Computed values

With r2SCAN, we obtain for P solutes at the coherent Σ3 (112) twin, tilt axis [1-10], in bcc W (1.36 solute atoms/nm²) (remark: this method missed its lab check) a solute segregation energy from its most stable site in bulk W to the most favourable segregation site (negative for exothermic segregation) of -0.73 eV.